Compound	Symmetry	System	Method	Remark	Result
anatase (TiO2)	-	Al–N complex (Al_{Ti}–N_{O}), most stable geometry for each charge state	HSE06	the supercell may bias an open shell's anisotropy; not checked against measurements	dΔE_f/dε for (001) in-plane biaxial strain (positive in tension), q = +1, ε_F = 0 at the VBM 5 meV/%; rate of change of the formation energy with uniaxial-stress tensile strain along [100], q = +1, Fermi energy at the valence band edge, lowest value over orientations -68 meV/%; formation energy change per unit tensile strain under [100] uniaxial stress, highest value over orientations, q = +1, E_F at the valence band maximum 72 meV/%
monoclinic HfO2	No. 14	Rh atom occupying a Hf lattice site, most stable geometry for each charge state	r²SCAN	the spin is unsure; the supercell may bias an open shell's anisotropy; not checked against measurements	dΔE_f/dε for (001) in-plane biaxial strain (positive in tension), q = +1, ε_F = 0 at the VBM 119 meV/%; ∂E_form/∂ε for [100] uniaxial loading with free lateral relaxation, tensile strain positive, charge +1, Fermi energy at the VBM 44 meV/%
sapphire (Al2O3)	-	Cu in an interstitial position, most stable geometry for each charge state	DD-r2SCAN	the supercell may bias an open shell's anisotropy; not checked against measurements	dΔE_f/dε for (001) in-plane biaxial strain (positive in tension), q = +2, ε_F = 0 at the VBM 21 meV/%; rate of change of the formation energy with uniaxial-stress tensile strain along [100], q = +2, Fermi energy at the valence band edge, lowest value over orientations -6 meV/%; formation energy change per unit tensile strain under [100] uniaxial stress, highest value over orientations, q = +2, E_F at the valence band maximum 31 meV/%
InGaZnO4	P2/m	Hg on Ga's site, with its cations ordered, in its lowest form at each charge	DD-r2SCAN	the supercell may bias an open shell's anisotropy; not checked against measurements	slope of the defect formation energy versus biaxial strain in the (001) plane (tensile positive) for charge state 0 -148 meV/%; strain coefficient of the formation energy for uniaxial stress along [100], tension positive, charge state q = 0 -36 meV/%
MgO	Fm-3m	F on O's site next to a vacancy of Mg, in its lowest form at each charge	DD-r2SCAN	the supercell may bias an open shell's anisotropy; not checked against measurements	(dE_f/dε_∥)_min over orientations, (001) biaxial strain, tension positive, q = 0 -78 meV/%; maximum dE_f/dε over defect orientations for biaxial tensile strain in the (001) plane, charge state 0 -7 meV/%; lowest slope of formation energy vs. tensile strain among defect orientations, uniaxial stress along [110], charge 0 -37 meV/%; highest slope of formation energy vs. tensile strain among defect orientations, uniaxial stress along [110], charge 0 -3 meV/%
β-Si3N4	No. 176	Sc atom occupying a Si lattice site, most stable geometry for each charge state	DD-r2SCAN	the supercell may bias an open shell's anisotropy; not checked against measurements	slope of the defect formation energy versus biaxial strain in the (001) plane (tensile positive) for charge state 0 -329 meV/%; lowest slope of formation energy vs. tensile strain among defect orientations, uniaxial stress along [100], charge 0 -160 meV/%; highest slope of formation energy vs. tensile strain among defect orientations, uniaxial stress along [100], charge 0 -46 meV/%
monoclinic Ga2O3	-	Cl–Li complex (Cl_{O}–Li_{Ga}), most stable geometry for each charge state	HSE06	the supercell may bias an open shell's anisotropy; not checked against measurements	slope of the defect formation energy versus biaxial strain in the (001) plane (tensile positive) for charge state 0 -161 meV/%; strain coefficient of the formation energy for uniaxial stress along [100], tension positive, charge state q = 0 -46 meV/%
Hf1 O4 Zr1	No. 7	C–N complex (C_{O}–N_{O}), alloy with ordered site occupancies, energetically preferred defect structure taken separately for each charge	HSE06	the supercell may bias an open shell's anisotropy; not checked against measurements	slope of the defect formation energy versus biaxial strain in the (001) plane (tensile positive) for charge state 0 -317 meV/%; strain coefficient of the formation energy for uniaxial stress along [100], tension positive, charge state q = 0 -122 meV/%
cubic In2O3	-	F in an interstitial position, most stable geometry for each charge state	DD-r2SCAN	the supercell may bias an open shell's anisotropy; not checked against measurements	(dE_f/dε_∥)_min over orientations, (001) biaxial strain, tension positive, q = 0 -123 meV/%; maximum dE_f/dε over defect orientations for biaxial tensile strain in the (001) plane, charge state 0 -61 meV/%; lowest slope of formation energy vs. tensile strain among defect orientations, uniaxial stress along [110], charge 0 -81 meV/%; highest slope of formation energy vs. tensile strain among defect orientations, uniaxial stress along [110], charge 0 0 meV/%
rutile GeO2	P42/mnm	Zn on Ge's site, in its lowest form at each charge	HSEsol	the supercell may bias an open shell's anisotropy; not checked against measurements	dΔE_f/dε for (001) in-plane biaxial strain (positive in tension), q = -1, ε_F = 0 at the VBM -142 meV/%; ∂E_form/∂ε for [100] uniaxial loading with free lateral relaxation, tensile strain positive, charge -1, Fermi energy at the VBM -37 meV/%
α-quartz SiO2	-	Zn atom occupying a Si lattice site, most stable geometry for each charge state	HSEsol	the supercell may bias an open shell's anisotropy; not checked against measurements	dΔE_f/dε for (001) in-plane biaxial strain (positive in tension), q = -1, ε_F = 0 at the VBM -48 meV/%; rate of change of the formation energy with uniaxial-stress tensile strain along [100], q = -1, Fermi energy at the valence band edge, lowest value over orientations -29 meV/%; formation energy change per unit tensile strain under [100] uniaxial stress, highest value over orientations, q = -1, E_F at the valence band maximum -6 meV/%
A-type La2O3	-	C atom occupying a La lattice site, most stable geometry for each charge state	r²SCAN	the same atoms are lower as another defect; the supercell may bias an open shell's anisotropy; not checked against measurements	dΔE_f/dε for (001) in-plane biaxial strain (positive in tension), q = -3, ε_F = 0 at the VBM -265 meV/%; rate of change of the formation energy with uniaxial-stress tensile strain along [100], q = -3, Fermi energy at the valence band edge, lowest value over orientations -91 meV/%; formation energy change per unit tensile strain under [100] uniaxial stress, highest value over orientations, q = -3, E_F at the valence band maximum -18 meV/%
rutile SnO2	No. 136	O self-interstitial, most stable geometry for each charge state	HSE06	the supercell may bias an open shell's anisotropy; not checked against measurements	dΔE_f/dε for (001) in-plane biaxial strain (positive in tension), q = +1, ε_F = 0 at the VBM -126 meV/%; rate of change of the formation energy with uniaxial-stress tensile strain along [100], q = +1, Fermi energy at the valence band edge, lowest value over orientations -28 meV/%; formation energy change per unit tensile strain under [100] uniaxial stress, highest value over orientations, q = +1, E_F at the valence band maximum -24 meV/%